We ran HSE06 on r2SCAN+rVV10 geometries on Be+Si co-substituted GaN in the zinc blende structure (cation site fractions: Be 12.5%, Si 12.5%) (unstressed, disorder represented by a single Ga36Be6Si6N48 quasirandom cell) (remark: not checked against measurements) and found that its valence-band-edge shift from the wurtzite phase, referenced to the anions is -0.37 eV and its E_CBM − E_CBM(wurtzite), aligned at the anions is -0.12 eV.
We ran HSE06 on r2SCAN+rVV10 geometries on sphalerite-type AlN with Sb occupying 8.33% of the cation sublattice (unstressed, disorder represented by a single Al44Sb4N48 quasirandom cell) (remark: not checked against measurements) and found that its valence-band-edge shift from the wurtzite phase, referenced to the anions is 0.26 eV and its E_CBM − E_CBM(wurtzite), aligned at the anions is -0.37 eV.